DFT results

Compound, Space group, System, Theory, Result
SnAsSe3, #186, "sheet, 3 layers thick", r²SCAN+D3(BJ), density of states within about 0.2 eV of the Fermi level 0.496 states/eV per atom
Th2S2SeH2, -, "Te substituting for Se in a sheet, 1 in 4", r²SCAN+D4, electron affinity 4.30 eV